First-principles data

[TASK] C on Si's site near the interface of nitrided SiO2 on the polar faces of 4H-SiC, 0.9 Å into the amorphous SiO2 from interface 2, the C face, (000-1), of 4H-SiC against nitrided SiO2, at a site bonded to 1 C + 3 O (remark: one site in one model; one charge is only metastable; includes a wider rearrangement of the stack; its depth differs with its charge; the same calculation in HSE06 missed its lab check): transition level above valence band of 4H-SiC (+1/0) = -1.35 eV, transition level above valence band of 4H-SiC (0/-1) = 4.59 eV, transition level above valence band of 4H-SiC (0/-2) = 3.07 eV